DFT results

We ran r²SCAN on rhombohedral Ti4Ge2N3 in R-3m and found that its modulus of rigidity is 115 GPa and its Young's modulus E is 288 GPa. When interstitial H in Cu2GaBTe4 in I-4 is calculated with r2SCAN+rVV10, against HSE06's band edges, the donor ionization energy ΔED from the conduction band edge is 1.48 eV, the acceptor ionization energy is 0.07 eV, the deepest defect level measured from the nearest band edge is 0.07 eV and the H⁺ interstitial formation energy at the valence band edge is 1.53 eV. We ran r2SCAN+rVV10 on monoclinic HgZnGa2As2Se2 in Pm and found that its magnetic moment per atom is 0.00 μB per atom. When orthorhombic LiCrHfS4 in Imma is calculated with r²SCAN, the atomic volume is 19.6 Å³ per atom. We ran G0W0 with spin-orbit coupling on orthorhombic IrAsSe in Pmn21 and found that its calculated E_gap is 1.04 eV. When InGaSe3 in R3m is calculated with r2SCAN+rVV10, the calculated E_gap is 0.77 eV. When the (001) tetragonal MgTiVO4 surface in P4122 is calculated with r²SCAN, the r2SCAN molecular adsorption energy of NH3 is -1.26 eV. We ran r²SCAN on rhombohedral NaBe2AlO4 in R-3m and found that its atomic volume is 8.2 Å³ per atom. When the (010) monoclinic Li7Co(O2)8 surface in C2/m is calculated with r²SCAN, the electron work function is 5.06 eV. When orthorhombic SnO2 in Pbcn is calculated with G0W0 from r2SCAN (with r2SCAN's spin-orbit coupling added), the calculated lowest direct G₀W₀ quasiparticle gap including SOC is 3.68 eV and the calculated Eg,dir − Eg (G0W0+SOC) is 0.04 eV. We ran r²SCAN on the (101) monoclinic Cs2HfW2TeO12 surface in C2/m (remark: may be polar) and found that its E_surf is 1.33 J/m². When tetragonal ZrSiP in P4/nmm is calculated with r²SCAN, the ρ is 4.84 g cm⁻³, the energy relative to competing phases is 165 meV per atom, the crystal binding energy relative to isolated atoms is 5.45 eV/atom and the electronic density of states at the Fermi level N(EF) is 0.28 per eV per atom.